Simulation summary

α-cristobalite SiO2(101) surface with 4.9 single silanol groups per nm², band of the O-H stretch of OH bonded to Hf (the 2nd highest in wavenumber of 3 such; one mode per cell) at the reacting site after the step O-Hf(NEtMe)(OH)2* + H2O → O-Hf(OH)3* + HNEtMe (earlier: Hf(NEtMe)4 binds at O-H and loses NEtMe as HNEtMe, then H2O replaces the grafted group's NEtMe with OH, releasing HNEtMe (twice)), 1.6 nm² cell; GGA-PBEsol (remark: not checked against measurements; the product may have lower forms; rough, from few k-points); IR intensity per cell summed over both in-plane directions 140 km/mol
H/Si(110) (H-capped everywhere but the reacting site), band of the Si-H stretch of SiH bonded to three Si (2 modes per cell) beside the reacting site before the step Si2H6(g) → SiH3* + SiH3* (at two bonded surface atoms (bare Ge and bare Ge)), 1.3 nm² cell; r2SCAN+rVV10 (remark: not checked against measurements); infrared intensity I⊥ (per cell, field perpendicular to the surface plane) 21 km/mol